Calculated properties

U3Si [I4/mcm] by r2SCAN+D3 → μ<sub>spin</sub>(U) 0.50 μ_B
cubic O<sub>2</sub>U [Fm-3m, No. 225] by DFT-PBEsol → μ<sub>spin</sub>(U) 1.62 μ_B [expt.: ordered moment 1.74 μB (fluorite, for U)]